Simulation summary

Compound  Symmetry  Case  Functional  Remark  Atomic RMSD from ideal lattice sites [Å]  Greatest principal strain in any simulation cell with respect to the perfect crystal of equal volume, uncertain by ≤2 points [%]
cubic Ta (tantalum)  No. 229  Ge randomly substituted for Ta, 3.0 per 100 lattice sites  GGA-PBEsol  -  0.03  0.3
cubic NiAl (nickel monoaluminide)  No. 221  Ar randomly substituted for Al, 2.8 per 100 lattice sites, or 6% of the Al sites  GGA-PBEsol  many defects may have changed form on relaxing  0.14  0.8